{"compound": "amorphous In-Ga-Zn-O (In:Ga:Zn = 1:3:6)", "system": "Zn atom (with a share of the trapped electrons; neighbours O at 2.02, 2.03 and 2.05 Å; nearest metal Zn at 2.43 Å; 2.4 Å from the defect) at an O vacancy (charge 0; the missing O was bonded to 1 Ga and 3 Zn; nearest metals Zn at 1.5 Å, Ga at 2.2 Å, Zn at 2.4 Å, Zn at 2.6 Å and Ga at 3.1 Å)", "method": "r2SCAN ΔSCF", "remark": "not checked against measurements; a learned potential made the glass; it may ionize in a larger cell", "Zn 2p core-level shift (CLS) from the mean Zn binding energy in the pristine film [eV]": -0.28}